## rhombohedral CrGeF6 [R-3, No. 148]
DFT-PBEsol results
remark: without LO-TO splitting
highest Γ-point phonon frequency: 494 cm-1

## orthorhombic Sr3Fe2O5 [Immm, No. 71], external pressure of 2 GPa
SevenNet-l3i5 (machine-learned potential) results
remark: without LO-TO splitting
highest Γ-point phonon frequency: 467 cm-1

## orthorhombic Cs2HgI [Cmcm, No. 63]
PET-OMat-S (machine-learned potential) results
remark: without LO-TO splitting
highest Γ-point phonon frequency: 61 cm-1

## CaAl2O4 [P21/m], +0.8% biaxial strain in the (001) plane
rigid-ion Morse (force field) results
remark: without LO-TO splitting
highest Γ-point phonon frequency: 828 cm-1

## tetragonal BeCdSi2As4 [I-4, No. 82]
DFT-r2SCAN results
remark: without LO-TO splitting
highest Γ-point phonon frequency: 472 cm-1

## rhombohedral MgCdPd3Si [R3m, No. 160], -1.6% [1-100] uniaxial strain
DFT-PBEsol results
remark: without LO-TO splitting
highest Γ-point phonon frequency: 372 cm-1

## monoclinic Zn2MoO5 [C2, No. 5], external pressure of 6 GPa
PET-OMAD-S (machine-learned potential) results
remark: without LO-TO splitting
highest Γ-point phonon frequency: 836 cm-1

## B2 CoAl [Pm-3m], +1.5% shear strain between [001] and [110]
DFT-HSE06 results
remark: without LO-TO splitting
highest Γ-point phonon frequency: 353 cm-1

## FrRb2TaO4 [I-42m], -1% biaxial strain in the (001) plane
r2SCAN+D3(BJ)-ATM results
remark: without LO-TO splitting
highest Γ-point phonon frequency: 837 cm-1

## Lu3LiAl2 [P4/mmm]
DFT-HSE06 results
remark: without LO-TO splitting
highest Γ-point phonon frequency: 314 cm-1

## tetragonal TaAsO5 [P4/nmm, No. 129]
DFT-PBEsol results
remark: without LO-TO splitting
highest Γ-point phonon frequency: 985 cm-1

## orthorhombic LuIn2Ga2N5 [Imm2, No. 44]
DFT-r2SCAN results
remark: without LO-TO splitting
highest Γ-point phonon frequency: 654 cm-1